Simulation summary

bare Cu(111) surface, surface Cu atom (bonded to 9 Cu, and to Cl of the adsorbate; level with the adsorbate-free surface's top heavy atom; one of 2 alike) beside intact adsorbed CCl4, adsorption density 1.14 nm⁻² by PBEsol ΔSCF on r²SCAN+rVV10 geometries (remark: its lab check passed, but had no case like this; at best metastable, as a reacted form is lower) → Cu 2p3/2 core-level binding energy (CLBE, Fermi-level reference, aligned to one measured peak) 932.62 eV, Cu 2p3/2 BE shift from the substrate signal -0.19 eV